Calculated properties

HSE06@PBE predicts that AlGa2P3 (I-4m2) ((110) in-plane biaxial strain of +2%, no out-of-plane cell relaxation) has a computed band gap of 2.2 eV.